Calculated properties

BaPtGe2 (space group Cmcm) / DFT-r2SCAN / imaginary part of the interband dielectric function at 3 eV: 9.8 / imaginary part of the interband dielectric function at 5 eV: 6.6
Sr3Ga3Si2 (space group Cmcm) / DFT-r2SCAN / imaginary part of the interband dielectric function at 3 eV: 14 / imaginary part of the interband dielectric function at 5 eV: 6.5
Hf2VIr3 (space group R-3m) / DFT-r2SCAN / imaginary part of the interband dielectric function at 0.5 eV: 45 / imaginary part of the interband dielectric function at 0.75 eV: 32 / imaginary part of the interband dielectric function at 1 eV: 35 / imaginary part of the interband dielectric function at 1.25 eV: 35 / imaginary part of the interband dielectric function at 1.5 eV: 36 / imaginary part of the interband dielectric function at 2 eV: 30
Ba2SmCu3O7 (space group Pmmm) / DFT-r2SCAN / imaginary part of the interband dielectric function at 0.5 eV: 6.7 / imaginary part of the interband dielectric function at 0.75 eV: 4.6 / imaginary part of the interband dielectric function at 1 eV: 8.3 / imaginary part of the interband dielectric function at 1.25 eV: 8.5 / imaginary part of the interband dielectric function at 1.5 eV: 6.0 / imaginary part of the interband dielectric function at 2 eV: 3.4
LiRhCu6 (space group P-6m2) / DFT-r2SCAN / imaginary part of the interband dielectric function at 3 eV: 11 / imaginary part of the interband dielectric function at 5 eV: 5.3
V7Ru (space group Im-3m) / DFT-r2SCAN / imaginary part of the interband dielectric function at 0.5 eV: 70 / imaginary part of the interband dielectric function at 0.75 eV: 39 / imaginary part of the interband dielectric function at 1 eV: 29 / imaginary part of the interband dielectric function at 1.25 eV: 25 / imaginary part of the interband dielectric function at 1.5 eV: 29 / imaginary part of the interband dielectric function at 2 eV: 30
LaNiRhSnAs (space group P4/nmm) / DFT-r2SCAN / imaginary part of the interband dielectric function at 0.5 eV: 48 / imaginary part of the interband dielectric function at 0.75 eV: 26 / imaginary part of the interband dielectric function at 1 eV: 18 / imaginary part of the interband dielectric function at 1.25 eV: 15 / imaginary part of the interband dielectric function at 1.5 eV: 14 / imaginary part of the interband dielectric function at 2 eV: 12
VRh (space group Cmmm) / DFT-r2SCAN / imaginary part of the interband dielectric function at 0.5 eV: 31 / imaginary part of the interband dielectric function at 0.75 eV: 46 / imaginary part of the interband dielectric function at 1 eV: 56 / imaginary part of the interband dielectric function at 1.25 eV: 47 / imaginary part of the interband dielectric function at 1.5 eV: 45 / imaginary part of the interband dielectric function at 2 eV: 39